reaction Si(CH3)2(N(C(CH3)(NCH3))(CH3))* → Me-amd* + Si(CH3)2* on Ru(0001), Me-amd: N,N'-dimethylacetamidinate
functional: rev-vdW-DF2
remark: this method missed its lab check
activation barrier from the adsorbed reactant: 0.41 eV